amorphous Ga-Zn oxide (Ga:Zn = 2:1), O atom (bonded to 2 Ga and 1 Zn at 1.86 to 1.94 Å), defect-free, quenched sample 5 by r²SCAN (remark: such values missed their lab check; a learned potential made the glass) → ¹⁷O C_Q 5.97 MHz, η_Q 0.53
amorphous In-Ga-Zn-O (In:Ga:Zn = 3:1:1), O atom (bonded to 3 In; 2.67 Å from the defect) at an O vacancy with one H 2.9 Å away (charge -1; as H on metal; the missing O was bonded to 2 In, 1 Ga and 1 Zn; the metals nearest to the vacant site are In at 1.4 Å, Ga at 1.7 Å, In at 2.5 Å, Zn at 2.5 Å and In at 3.6 Å) by r²SCAN (remark: such values missed their lab check; a learned potential made the glass; metals trap two of the electrons, and in HSE06 such forms are almost never as stable as charge +1) → ¹⁷O C_Q 5.94 MHz, η_Q 0.74
amorphous In-Ga-Zn-O (In:Ga:Zn = 2:1:3), O atom (bonded to 1 In, 2 Ga and 1 Zn; 3.05 Å from the defect) at interstitial H (charge -1; as a hydroxyl; nearest metals Zn at 2.3 Å, In at 2.5 Å, Zn at 2.6 Å, In at 2.8 Å and In at 2.8 Å) by r²SCAN (remark: such values missed their lab check; a learned potential made the glass; it may ionize in a larger cell; metals trap two of the electrons, and in HSE06 such forms are almost never as stable as charge +1) → ¹⁷O C_Q 1.92 MHz, η_Q 0.88
amorphous Ga-Zn mixed oxide with a molar Ga-to-Zn ratio of 5:1, O atom (bonded to 2 Ga and 1 Zn; to 2 Ga and 2 Zn without the defect; 1.88 Å from the defect) at an O vacancy holding two H (charge +2; as one H on metal and a hydroxyl; the missing O was bonded to 3 Ga; nearest metals Ga at 1.8 Å, Ga at 2.0 Å, Ga at 2.2 Å, Ga at 3.1 Å and Zn at 3.6 Å) by r²SCAN (remark: such values missed their lab check; a learned potential made the glass) → ¹⁷O C_Q 5.65 MHz, η_Q 0.34
amorphous In-Ga-Zn-O (In:Ga:Zn = 3:2:1), O atom (bonded to 3 In and 1 Zn; 3.91 Å from the defect) at an O vacancy holding two H (charge +2; as one H on metal and a hydroxyl; the missing O was bonded to 3 In and 1 Ga; nearest metals In at 2.1 Å, In at 2.2 Å, Ga at 2.4 Å, In at 2.4 Å and Ga at 3.7 Å) by LAK on r2SCAN geometries (remark: such values missed their lab check; a learned potential made the glass) → ¹⁷O C_Q 2.48 MHz
amorphous In-Ga-Zn-O (In:Ga:Zn = 1:4:1), O atom (bonded to 2 Ga and 1 Zn; 3.02 Å from the defect) at an O vacancy (charge 0; the missing O was bonded to 1 In and 2 Ga; nearest metals Ga at 1.8 Å, In at 1.8 Å, Ga at 2.6 Å, Ga at 3.3 Å and Ga at 3.3 Å) by HSE06 on r2SCAN geometries (remark: such values missed their lab check; a learned potential made the glass) → ¹⁷O C_Q 4.55 MHz
amorphous In-Ga mixed oxide with a molar In-to-Ga ratio of 2:1, O atom (bonded to 2 In and 1 Ga; 2.99 Å from the defect) at an O vacancy holding one H (charge -1; as H on metal; the missing O was bonded to 4 In; nearest metals In at 2.1 Å, In at 2.2 Å, In at 2.3 Å, In at 2.4 Å and Ga at 2.7 Å) by HSE06 on r2SCAN geometries (remark: such values missed their lab check; a learned potential made the glass; it may ionize in a larger cell; metals trap two of the electrons, and in HSE06 such forms are almost never as stable as charge +1) → ¹⁷O C_Q 4.79 MHz
amorphous In-Ga-Zn-O (In:Ga:Zn = 10:1:1), O atom (bonded to 3 In; 3.52 Å from the defect) at an O vacancy with one H 3.1 Å away (charge -1; as H on metal; the missing O was bonded to 4 In; the metals nearest to the vacant site are In at 1.7 Å, In at 1.9 Å, In at 2.2 Å, In at 3.1 Å and In at 3.7 Å) by r²SCAN (remark: such values missed their lab check; a learned potential made the glass; it may ionize in a larger cell; metals trap two of the electrons, and in HSE06 such forms are almost never as stable as charge +1) → ¹⁷O C_Q 4.53 MHz, η_Q 0.50
amorphous In-Ga mixed oxide with a molar In-to-Ga ratio of 1:2, O atom (bonded to 1 In and 2 Ga; 2.91 Å from the defect) at an O vacancy with one H 3.4 Å away (charge +1; as H on metal; the missing O was bonded to 1 In and 3 Ga; the metals nearest to the vacant site are Ga at 1.8 Å, Ga at 2.0 Å, Ga at 2.2 Å, In at 2.7 Å and Ga at 3.3 Å) by LAK on r2SCAN geometries (remark: such values missed their lab check; a learned potential made the glass) → ¹⁷O C_Q 5.85 MHz
amorphous Ga2O3, O atom (bonded to 3 Ga; 2.75 Å from the defect) at interstitial H (charge +1; as a hydroxyl; nearest metals Ga at 2.3 Å, Ga at 2.4 Å, Ga at 2.7 Å, Ga at 2.7 Å and Ga at 3.0 Å) by r²SCAN (remark: such values missed their lab check; a learned potential made the glass) → ¹⁷O C_Q 4.24 MHz, η_Q 0.06
amorphous In-Zn mixed oxide with a molar In-to-Zn ratio of 1:3, O atom (bonded to 4 Zn at 1.91 to 2.01 Å), melt-quench model no. 7, without defects by r²SCAN (remark: such values missed their lab check; a learned potential made the glass) → ¹⁷O C_Q -2.05 MHz, η_Q 0.15
amorphous In-Ga-Zn-O (In:Ga:Zn = 2:3:1), O atom (bonded to 1 Ga and 3 Zn; 3.30 Å from the defect) at an O vacancy holding one H (charge -1; as H on metal; the missing O was bonded to 1 In, 2 Ga and 1 Zn; nearest metals Zn at 1.6 Å, Ga at 2.0 Å, Ga at 2.1 Å, In at 2.5 Å and Ga at 2.9 Å) by HSE06 on r2SCAN geometries (remark: such values missed their lab check; a learned potential made the glass; it may ionize in a larger cell; metals trap two of the electrons, and in HSE06 such forms are almost never as stable as charge +1) → ¹⁷O C_Q -2.98 MHz